| formula | symmetry | case | method | remark | result |
|---|---|---|---|---|---|
| surface reaction cyclo[CH(SiH₂)CHCHCHCH](ads) → cyclo[CH(SiH)CHCHCHCH](ads) + H(ads) on ScSi(010) with Sc/Si termination (cell with c < a < b) | - | - | rev-vdW-DF2 | this method missed its lab check; the program warned about an electronic state | activation barrier relative to the adsorbed reactant 0.67 eV |
| reaction Rh(C2H4)2Cp(g) + 49/2 H2O2(g) → Rh(s) + 9 CO2(g) + 31 H2O(g) | - | - | rev-vdW-DF2 | this method missed its lab check, putting depositions too far uphill | reaction energy from total electronic energies -76.84 eV; reaction free energy at 200 °C with each gas at 1 bar -86.54 eV; reaction free energy at 300 °C with each gas at 1 bar -88.47 eV; reaction free energy at 400 °C with each gas at 1 bar -90.34 eV |
| SiH₃N(CH₃)₂(ad) → SiH₂N(CH₃)₂(ad) + H(ad) on Ni/Si-terminated NiSi(111) precovered with CH₂CHCH₂ at 1.7 × 10¹⁴ cm⁻² | - | 1.16 nm² cell | harmonic transition-state theory on optB88-vdW//rev-vdW-DF2 | the same calculation in rev-vdW-DF2 missed its lab check on clean surfaces' barriers; an adsorbed state may be short-lived; may be too fast, as any rise to the separated fragments isn't counted | log10 k_fwd (s⁻¹) at 200 °C 12.9; log10 k_fwd (s⁻¹) at 300 °C 13.0; log10 k_fwd (s⁻¹) at 400 °C 13.1 |
| reaction of H₃PO₄ with Al(OH)F(H₂O)–OAl(OH)₂(H₂O) (model compound for Al₂O₃) that cleaves the Al–O linkage in aqueous solution | - | 3 further explicit waters, etchant at 1 mol/L, a path on which the metal first binds the new group | r2SCAN-D4/SMD//B3LYP-D4 | this method missed its lab check; the metal has fewer neighbors than in many solids, so may react far more easily than its film; the metal may hold too few waters; ωB97M-V's barriers on metals are below measured ones; forms with a further bridge, which can be much lower, were left out | effective activation Gibbs energy at 25 °C (maximum rise above the lowest preceding minimum, reactants included) 45.7 kJ mol⁻¹; log10 k (Eyring, per bond, k in s⁻¹, 25 °C, 1 M etchant) 4.8 |
| clean Al(111) | - | surface Al atom (bonded to 6 Al, and to Cl and Zr of the adsorbate; 0.3 Å above the adsorbate-free surface's top heavy atom; one of 2 alike) beside intact adsorbed ZrCl4, coverage 0.91 per nm² | r2SCAN ΔSCF on r2SCAN+rVV10 geometries | its lab check passed, but had no case like this | Al 2p3/2 core-level binding energy (CLBE, Fermi-level reference, aligned to one measured peak) 73.13 eV; EB(Al 2p3/2) − EB(substrate Al 2p3/2) 0.48 eV; initial-state contribution to the substrate-referenced aluminum 2p3/2 binding-energy shift 0.46 eV; final-state component of the Al 2p3/2 CLS (referenced to the substrate line) 0.02 eV |
| Al₃Sc | Pm3̄m | vacancy-mediated Li diffusion, on Al's site, paired with a vacancy of Al | r2SCAN meta-GGA | not checked against measurements; activation energies built on it missed their lab check | migration barrier in all three dimensions 1.08 eV; E_saddle,max (solute hops) − E_min (solute–vacancy pair) 0.67 eV |
| Pt_6 adsorbed on a 2D h-BN monolayer | - | lowest flat-lying form | r2SCAN+rVV10 | the program warned about an electronic state; the flat form isn't level | d_min(Pt-Pt) in the cluster 2.43 Å; distance to the nearest surface B atom 2.36 Å; cluster net charge from Bader analysis -0.08 e; total Hirshfeld spin moment of the cluster 4.0 Bohr magnetons; cluster–support adhesion energy, E_adh (gas-phase cluster fixed in the adsorbed geometry as reference, positive for binding) 1.62 eV |
| hydroxylated w-ZnO(0001) with a bridging OH coverage of 5.6 nm⁻² | - | surface Zn atom (bonded to 4 O; 1.2 Å below the adsorbate-free surface's top heavy atom; one of 3 alike) beside reacted AlMe2Cl (split into C2H6Al (on O) and Cl (on Zn)), coverage 0.92 per nm² | r2SCAN ΔSCF on r2SCAN+rVV10 geometries | its lab check passed, but had no case like this; the slab has an unscreened polarization field; the slab's own field lowers the top's lines by roughly 0.2 eV against the substrate's; its calibration, in a metal, may not carry over; other products may be lower | Zn 2p3/2 core ionization energy (relative to the vacuum level of the surface with no adsorbate, calibrated using one experimental peak) 1024.57 eV |
| β-Si₃N₄(0001) surface terminated with 6.0 OH nm⁻² and 6.0 NH nm⁻² | - | reaction O-H* + MoO2Br2 → O-MoO2Br* + HBr, 1.50 nm² cell | r2SCAN+rVV10 | the slab has a lower form | Bader partial charge on the reacting O atom in the transition-state structure -1.37 e; Bader partial charge on the reacting H atom in the transition-state structure 0.43 e; Bader partial charge on the reacting Mo atom in the transition-state structure 2.49 e; Bader partial charge on the reacting Br atom in the transition-state structure -0.49 e |
| hydrogenated a-SiCN containing 39 atom % H (Si₃₆N₂₂C₂₈H₅₄ supercell) | - | reaction Si-CH3 + H2S → Si-SH + CH4 of one molecule with one Si-CH3 bond, at one 1.86 Å bond picked as typical, with the attacked Si bonded to 2 N and 2 C, and the leaving C to 3 H and 1 Si at angles of 110°, 111° and 112° to the bond | r2SCAN on r2SCAN+rVV10 geometries | barely checked against measurements; the glass is a bond-switching model; probably about 0.2 eV too low, to judge by coupled cluster on molecules | energy of the activated complex relative to the free gas and the bare glass 2.36 eV; reaction barrier measured from the molecule's most stable state beside the bond 2.27 eV |
| alpha-GaN | - | interstitial W (Wᵢ), net spin 1 μB at charge +3 and 2 μB at charge +2, in a metastable form at charge +2 | DD-r2SCAN | such values missed their lab check | relaxation energy in charge state +3, from the equilibrium geometry of charge state +2 0.77 eV; Huang–Rhys S of the final charge state +3 after a vertical transition at the geometry of charge state +2 36; accepting-mode phonon energy ħΩ for charge state +3, along the +3/+2 configuration coordinate 18 meV; relaxation energy in charge state +2, from the equilibrium geometry of charge state +3 0.62 eV; Huang–Rhys S of the final charge state +2 after a vertical transition at the geometry of charge state +3 31; accepting-mode phonon energy ħΩ for charge state +2, along the +3/+2 configuration coordinate 16 meV |
| copper substituting for nickel at the Σ9 (221)[11̄0] symmetric tilt grain boundary in CsCl-type NiAl | - | one solute atom per 0.74 nm² | DFT (PBEsol) | not checked against measurements; the cut leaves faces that lie above the crystal's plain ones | ΔW_sep per solute atom (Rice-Wang), solute at the most stable site of either fracture surface, negative for embrittlement -0.38 eV |